{"compound": "ordered CdSnAs0.5P1.5", "space_group": "C2, no. 5", "method": "HSE06", "calculated smallest direct gap [eV]": 0.97, "calculated E_g^SOC [eV]": 0.94}